Computed values

1. Mg2NiO3 in C2/m: r²SCAN+U average on-site plus induced spin moment μ_s per Ni 2 μ_B
2. Ag2CdGaF8 in P2/m: DFT-r2SCAN average on-site plus induced spin moment μ_s per Ag 0.50 μ_B